Simulation summary

According to OFR2, TiWO₄ (titanium tungsten oxide) in Pnc2, #30 (remark: doubtful: it includes the strain energy of another functional's geometry) has an energy of mixing from WO2 and TiO2 in the Pbcn structure of 111.1 meV/atom.